Within PBE+D3(BJ), triclinic KNa3Ba2Sn2O8 (space group P1) is found to have a mixing energy relative to K2BaSnO4 and Na2BaSnO4 in the C2/m structure of 11.81 meV/atom.
K3NaBa2Sn2O8 (space group P1) was studied in PBE+D3(BJ), where its mixing energy relative to K2BaSnO4 and Na2BaSnO4 in the C2/m structure equals 9.714 meV/atom.